Calculated properties

PBE+D3(BJ) run on ordered MoS1.5Te0.5 (space group P21/m), sheet, thickness 1 layer finished: formation enthalpy = -0.71 eV/atom
GGA-PBEsol run on LaTaO4 (space group P2/c) (remark: doubtful: it includes the strain energy of another functional's geometry) finished: formation enthalpy = -3.32 eV/atom
PBE+D3(BJ) run on AlCu (space group Pmmn) (remark: doubtful: it includes the strain energy of another functional's geometry) finished: formation enthalpy = -0.14 eV/atom; vs experimental value: AlCu (η2, C2/m): formation enthalpy -39.9 kJ/mol
MACE-MPA-0+D3(BJ) (machine-learned potential) run on Al6In2Te2Se3S3 (space group P3m1) finished: formation enthalpy = -0.54 eV/atom
rev-vdW-DF2 run on pyrite-type RhSe2 (remark: doubtful: it includes the strain energy of another functional's geometry) finished: formation enthalpy = -0.41 eV/atom
GGA-PBEsol run on Mg5ZnCdSe7 (space group Imm2) finished: formation enthalpy = -1.02 eV/atom
GGA-PBE run on MoSiC2 (space group P63mc) finished: formation enthalpy = 0.25 eV/atom
GGA-PBEsol run on WSn3O8 (space group Pmmm) finished: formation enthalpy = -1.74 eV/atom